{"compound": "amorphous InGaZnO4 (cooled at 270 K/ps)", "system": "Zn atom (bonded to 4 O; 3.24 Å from the defect) at interstitial H (charge -1; as a hydroxyl; nearest metals Zn at 2.4 Å, Zn at 2.5 Å, Ga at 2.5 Å, Zn at 2.9 Å and Zn at 3.1 Å)", "method": "r2SCAN", "remark": "not checked against measurements; a learned potential made the glass; metals trap two of the electrons, and in HSE06 such forms are almost never as stable as charge +1; without the cell's charged background, about 0.2 eV higher per unit of positive charge; with the core hole its sign may differ", "Zn 1s XPS binding energy shift (initial-state approximation) referenced to the mean of all Zn sites in the defect-free film [eV]": -0.05, "initial-state chemical shift of the Zn 1s XPS binding energy from the same atom's defect-free value [eV]": 0.10}
{"compound": "indium zinc oxide (amorphous, 1 In per 3 Zn)", "system": "Zn atom (bonded to 4 O; 2.73 Å from the defect) at interstitial H (charge +1; as a hydroxyl; nearest metals Zn at 2.3 Å, Zn at 2.3 Å, Zn at 2.5 Å, Zn at 2.5 Å and In at 2.6 Å)", "method": "r2SCAN", "remark": "not checked against measurements; a learned potential made the glass; without the cell's charged background, about 0.2 eV higher per unit of positive charge; with the core hole its sign may differ", "Zn 1s XPS binding energy shift (initial-state approximation) referenced to the mean of all Zn sites in the defect-free film [eV]": -0.25, "initial-state chemical shift of the Zn 1s XPS binding energy from the same atom's defect-free value [eV]": -0.04}